DFT results

According to r²SCAN+rVV10, As$_{2}$O$_{3}$ in P2$_{1}$ (layer: kind 2 of 2) has an exfoliation energy of 17.6 meV Å⁻², an E$_{exf}$ per atom of 64 meV per atom, a monolayer ionization energy of 6.31 eV and a 1L electron affinity of 1.93 eV.

At the r²SCAN+rVV10 level, SnI2 in P63mc shows an exfoliation energy of 12.1 meV Å⁻², an E$_{exf}$ per atom of 70 meV per atom and a monolayer ionization energy of 6.02 eV.

According to r²SCAN+rVV10, Al$_{2}$P$_{4}$S$_{13}$ in P-1 has an exfoliation energy of 11.7 meV Å⁻², an E$_{exf}$ per atom of 47 meV per atom, a monolayer ionization energy of 6.49 eV and a 1L electron affinity of 3.74 eV.

According to r²SCAN+rVV10, manganese technetium oxide (MnTc$_{2}$O$_{8}$) in C2/m has an exfoliation energy of 24.5 meV Å⁻², an E$_{exf}$ per atom of 64 meV per atom, a monolayer ionization energy of 6.94 eV and a 1L electron affinity of 5.54 eV.

At the r²SCAN+rVV10 level, C20H20N4O18Tb2 in P-1 (remark: 4f levels left out) shows an exfoliation energy of 44.1 meV Å⁻², an E$_{exf}$ per atom of 46 meV per atom, an exfoliation energy of the unrelaxed monolayer of 53.3 meV Å⁻² and a monolayer ionization energy of 4.48 eV.

At the r²SCAN+rVV10 level, CuSbS$_{3}$ in R-3 shows an exfoliation energy of 20.8 meV Å⁻², an E$_{exf}$ per atom of 71 meV per atom, a monolayer ionization energy of 5.93 eV and a 1L electron affinity of 5.31 eV.

At the r²SCAN+rVV10 level, AgAlP2S6 in C2 shows an exfoliation energy of 16.7 meV Å⁻², an E$_{exf}$ per atom of 52 meV per atom, a monolayer ionization energy of 6.09 eV and a 1L electron affinity of 3.59 eV.

According to r²SCAN+rVV10, CaAgSeI in R-3m has an exfoliation energy of 12.3 meV Å⁻², an E$_{exf}$ per atom of 25 meV per atom, an exfoliation energy for a more favorable stacking order of 12.5 meV Å⁻² and a monolayer ionization energy of 6.37 eV.